Calculated properties

With r2SCAN meta-GGA, we obtain for B<sub>4</sub>TaW<sub>2</sub> (space group Immm, orthorhombic) a lattice constant a of 3.090 Å, a lattice constant b of 3.202 Å and a lattice constant c of 13.87 Å.
Calculations on In<sub>3</sub>Pd<sub>2</sub>PtY<sub>3</sub> (space group P-62m, hexagonal) with HSE06 hybrid DFT yield a calculated band gap of 0.0 eV.
Calculations on Al<sub>2</sub>C<sub>4</sub>NbTi<sub>5</sub> (space group P-3m1, trigonal) with r2SCAN meta-GGA yield a density of states within about 0.4 eV of the Fermi level of 0.320 states/eV per atom.
Calculations on the (100) surface plane of Ce<sub>2</sub>PbPd<sub>2</sub> (space group P4/mbm, tetragonal) (11.7-Å-thick slab) with DFT (PBEsol) yield a work function of 2.9 eV.